DFT results

Formula & Symmetry & Case & Theory & Remark & Result \\
\hline
Au5Sn & R32 & Mo substituting for Sn, 1 in 4 & LDA & doubtful: it includes the strain energy of another functional's geometry & ΔE$_{sub}$ 1.79 eV \\
Sn$_{2}$O$_{3}$ & C2/m & free-standing 2D crystal, 2 monolayers & r2SCAN+D3(BJ)-ATM & - & electron affinity 3.43 eV \\
TbH$_{2}$O$_{2}$Cl & P2$_{1}$/m & - & PBEsol & not the ground state & maximum local spin moment 5.853 μ_B \\
SrCuZn$_{3}$ & C2/c & Na$_{Sr}$ center, 1 in every 6 substituted & r2SCAN & - & ΔE$_{sub}$ 1.25 eV \\
Sc$_{3}$Rh$_{2}$In$_{4}$ & P-6 & Cd$_{In}$ center (12-fold site), 1 in every 12 substituted & optB88-vdW & - & DOS within ~0.4 eV of E$_{F}$ 0.575 states/eV per atom \\
Na2Li2SrP2 & R-3m & (11-20) surface, 6.6 Å film & HSE06 & - & surface energy per unit area 0.76 J/m2 \\
Sc$_{2}$MnGe$_{2}$ (100) & P4/mbm & 13.0-Å-thick slab & r2SCAN & not the ground state & total magnetic moment per atom 0.80 μB/atom \\
ScSbTe$_{3}$ & Pnma & - & PET-OMat-S (machine-learned potential) & - & volume per atom 33.7 Å3/atom \\
ScPbIO6 & P312 & neutral H interstitial, 27-atom cell & r2SCAN0 & - & computed E$_{gap}$ (HOMO-LUMO) 2.513 eV; net μ$_{spin}$ per cell 1 μ_B; maximum local spin moment 0.198 μ_B \\
TiGa$_{2}$ & I4$_{1}$/amd & - & HSE06 & doubtful: it includes the strain energy of another functional's geometry & enthalpy of formation -0.49 eV atom⁻¹ \\
Cu$_{2}$HgIn$_{2}$S$_{5}$ & P1 & Zn$_{In}$ center (site 1 of 2), 1 in every 8 substituted & PBEsol & - & ΔE$_{sub}$ 0.00 eV \\
ZrSnPtSe$_{6}$ & Cm & - & r2SCAN+rVV10 & - & electron band mass 0.74 m0 \\